| Formula | Symmetry | Functional | avg. Bader charge (Ca) [e] | avg. Bader charge (Sc) [e] | avg. Bader charge (Pd) [e] |
|---|---|---|---|---|---|
| Ca1 Pd1 Sc1 | P4/nmm, no. 129 | DFT (r2SCAN) | 1.31 | 1.36 | -2.68 |